Computed values

Compound, Symmetry, Method, Remark, Mixing energy relative to DyPtSb and DyPtBi in the F-43m structure [meV atom⁻¹]
Dy2Pt2BiSb, "P-4m2, no. 115", HSE06, doubtful: it includes the strain energy of another functional's geometry, -469.4